Calculated properties

Rb₂MnS₂ in Ibam, #72, at 300 K
functional: r²SCAN+rVV10
median vg (heat carriers, highest-κ direction): 1.6 km s⁻¹
median lifetime of the phonons responsible for heat conduction along the easiest heat-flow direction: 5.8 ps

α-hafnium
functional: r²SCAN
rms electron speed at EF: 0.51 ×10⁶ m/s
ħω_ln: 11 meV
ħω̄_2: 12 meV
Eliashberg function moment 2∫ω α²F(ω) dω: 60 meV²
phonon energy at which the cumulative electron-phonon coupling λ(ω) reaches half its total: 11 meV
highest phonon energy ħω_max: 20 meV

Sr₃Mn₂FeO₉ in P3̄m1, #164, at 600 K
functional: r²SCAN+U
remark: metallic, and in good metals electrons carry most of the heat; the lattice part leaves out scattering by electrons, so may be too high
κph ∥ a: 3.2 W m-1 K-1
phonon thermal conductivity along b: 3.2 W m-1 K-1
κL along c: 3.0 W m-1 K-1

NaSr₂IO₆ in P2₁/c, #14, negative charge carriers (e⁻)
functional: r²SCAN + spin-orbit coupling
thermopower S with 1e+18 carriers/cm³ at 300 K: -434 μV/K
thermopower S with 1e+19 carriers/cm³ at 300 K: -242 μV/K
thermopower S with 1e+20 carriers/cm³ at 300 K: -86 μV/K
thermopower S with 1e+21 carriers/cm³ at 300 K: -22 μV/K

YNb₃S₆ in P6₃/mcm, #193
functional: r²SCAN
frequency of the most intense IR-active phonon: 181 cm^-1
absolute infrared intensity of the most intense band: 334 km/mol
combined IR intensity of all vibrational modes: 1395 km/mol
max. polar LO freq.: 427 cm^-1

Y₃AgO₆ in P1̄, #2
functional: r²SCAN + spin-orbit coupling
remark: The undoped crystal's own electrons and holes change the coefficient by 10 μV/K or more up to 10¹⁸ per cm³ at 900 K, and the second set's often at heavier doping and lower temperature too. Those values hang on the gap, and on giving electrons and holes the same relaxation time. r2SCAN usually makes a gap too narrow. HSE06 gives these bands a gap of 2.47 eV
intrinsic σ/τ at 900 K: 0.0019 ×10¹⁸ per Ω m s

LiAuI₄ in P2₁/c, #14
functional: r²SCAN and r²SCAN+rVV10
max. polar LO freq.: 249 cm^-1

FeCo₂Ge₂ in Pmma, #51
functional: GGA-PBEsol
electron-phonon coupling strength in the minority spin channel: 0.50
minority-spin transport electron-phonon coupling constant: 0.46